Within r²SCAN, orthorhombic AuNaGe (space group Imm2, no. 44) (r2SCAN structure, axes a < b < c) is found to have a specific Sharvin conductance, (001) plane of 0.386 ×10¹⁵ S/m², a specific Sharvin conductance, (100) plane of 0.507 ×10¹⁵ S/m², a specific Sharvin conductance, (010) plane of 0.278 ×10¹⁵ S/m², a specific Sharvin conductance, (110) plane of 0.449 ×10¹⁵ S/m², a specific Sharvin conductance, (101) plane of 0.485 ×10¹⁵ S/m² and a specific Sharvin conductance, (011) plane of 0.341 ×10¹⁵ S/m².
Within HSE06, BaAg5 (space group P6/mmm) (remark: not checked against measurements) is found to have a specific Sharvin conductance, (0001) plane of 0.688 ×10¹⁵ S/m², a specific Sharvin conductance, (101̄0) plane of 0.390 ×10¹⁵ S/m², a specific Sharvin conductance, (112̄0) plane of 0.412 ×10¹⁵ S/m², a specific Sharvin conductance, (101̄1) plane of 0.597 ×10¹⁵ S/m² and an average Sharvin conductance per unit area over all plane orientations of 0.516 ×10¹⁵ S/m².